First-principles data

| Crystal | System | Functional | Remark | Result |
|---|---|---|---|---|
| hydroxylated monoclinic HfO2(-111), with 2.3 terminal OH, 2.3 bridging OH and 2.3 H2O per nm² | surface Hf atom (bonded to 6 O, and to O of the adsorbate; 1.9 Å below the adsorbate-free surface's top heavy atom) beside the adsorbed product of the step O-H* + AlMe2(OiPr) → O-AlMe(OiPr)* + CH4, coverage 0.76 per nm² | HSE06 ΔSCF on r²SCAN+rVV10 geometries | its lab check passed, but had no case like this; the product may have lower forms; less sure for a transition metal in a compound | XPS chemical shift of Hf 4f7/2 from the substrate component 0.30 eV |
| bare monoclinic ZrO2(-111) | Hf atom (in C4H12HfN2; bonded to 2 N, and to 3 O of the surface) of the adsorbed product of the step Hf(NMe2)3* → Hf(NMe2)2* + NMe2* (earlier: Hf(NMe2)4 dissociates at its bond to NMe2), coverage 0.75 per nm² | r²SCAN ΔSCF on r²SCAN+rVV10 geometries | not checked against measurements; the product may have lower forms; less sure for a transition metal in a compound | change in hafnium 4f7/2 binding energy from Hf bound to 4 N in tetrakis(dimethylamino)hafnium gas 1.55 eV; initial-state component of the Hf 4f7/2 CLS relative to Hf bonded to 4 N in gaseous TDMAH 2.58 eV; Hf 4f7/2 final-state shift ΔE_fs, referenced to Hf bonded to 4 N in the free Hf(NMe2)4 molecule -1.03 eV |
| Ru(0001), with a full layer of H in fcc hollows | Hf atom (in a molecule with no bond to the surface; bonded to 4 I) of intact adsorbed HfI4, coverage 0.99 per nm² | PBEsol ΔSCF on r²SCAN+rVV10 geometries | not checked against measurements; a charge-transfer final state, so the main line may lie higher; less sure for a transition metal in a compound | XPS chemical shift of Hf 4f7/2 vs. Hf bonded to 4 I in HfI4(g) (adsorbate-free surface work function added) -1.65 eV |